Simulation summary

compound, symmetry, method, remark, highest phonon wavenumber at q = 0 (without LO–TO splitting) [cm^-1]
CaAuNiGe2, I-4m2, PET-OMat-S (machine-learned potential), without LO-TO splitting, 226